PBEsol run on Ba2Pd2Al (Fdd2), on the lattice of Sr2Pd2Al finished: density of states within about 0.2 eV of the Fermi energy = 0.673 states/eV per atom